First-principles data

The initial uptake of tetrakis(dimethylamido)molybdenum after the inhibitor acetylacetone (enol) (100 Pa; a layer with a one-molecule gap in each cell wherever it stays) on pair of bare Mo(110) and, as its reference, amorphous SiO₂ with 4.1 OH/nm² (precursor at 10 Pa) was studied in transition-state theory on optB88-vdW//r2SCAN+rVV10 (no better than guessing on published processes) (remark: r2SCAN+rVV10 missed its lab check on sticking probabilities; first steps on ideal surfaces, not a film's selectivity; one patch of a glass that a learned potential made; the slab has a lower form; this approach missed its lab check on selectivity; uptake on Mo(110) may be too high; uptake on SiO2 may be too high), where its log10 of the uptake rate on Mo(110) over that on SiO2 (150 °C) equals -7.9, its log10 of the uptake rate on Mo(110) over that on SiO2 (250 °C) equals -8.2 and its log10 of the uptake rate on Mo(110) over that on SiO2 (350 °C) equals -8.3.